[DFT-HSE06] CoCu4Sn (F-43m, #216) (remark: not the ground state; doubtful): magnetic moment per atom = 0.33 μB/atom
[DFT-r2SCAN] Fe3Ge (Pm-3m), +1.6% biaxial strain in the (001) plane: magnetic moment per atom = 1.96 μB/atom; vs lab value: unstrained Fe3Ge (cubic, Pm-3m): saturation moment per atom = 1.65 μB